According to rev-vdW-DF2//r2SCAN+rVV10, the removal of one surface atom as SiCl4(g) on Si(110), with one H on each top Si atom, after adsorbing 3.2 HCl per nm² (1.25 nm² cell) (remark: not checked against measurements; a rebuilt layer, which a real surface needn't reach; an upper bound) has an energy of removal at the most favourable site found, using surface ligands where any are needed of 0.38 eV.